DFT results

When neutral C in an interstitial position in elemental cerium (No. 225) (pure-element reservoirs, 27-atom supercell) is calculated with PET-OMat-S (machine-learned potential), the formation energy E_f is 0.0 eV.
We ran LAK on a neutral missing As atom in As1 Nb1 Si1 (No. 129) (pure-element reservoirs, 24-atom supercell) (remark: doubtful: it includes the strain energy of another functional's geometry) and found that its formation energy E_f is 2.1 eV.
We ran PBE on a neutral missing Te atom (site 2 of 2) in ordered ZnSe₀.₅Te₀.₅ (No. 156) (pure-element reservoirs, 32-atom supercell) and found that its formation energy E_f is 2.8 eV.
When the neutral Ti self-interstitial in S8 Sn3 Ti1 (No. 166) (pure-element reservoirs, 24-atom supercell) is calculated with PBEsol, the formation energy E_f is -2.5 eV.
When a neutral S vacancy (site 1 of 6) in Cd2HgS3 (P3m1) (36-atom cell, from the pure elements) is calculated with PBEsol (remark: doubtful), the formation energy E_f is 1.3 eV.
When a neutral missing Zn atom (site 2 of 2) in 4H-zinc monosulfide (in-plane strain: +1.6% biaxial, plane: (0001), cell size: 32 atoms, μ_Zn at the Zn-rich limit) is calculated with PBE+D2 (remark: doubtful: it includes the strain energy of another functional's geometry), the formation energy E_f is 4.1 eV.
When neutral O in an interstitial position in Ni1 Pd1 Si2 (No. 26) (pure-element reservoirs, 32-atom supercell) is calculated with r2SCAN (remark: doubtful: it includes the strain energy of another functional's geometry), the formation energy E_f is -0.4 eV.
We ran MACE-MPA-0 (machine-learned potential) on a neutral Ti interstitial in ZrTiO4 (Pmc21) (24-atom cell, from the pure elements) (remark: doubtful) and found that its formation energy E_f is 0.3 eV.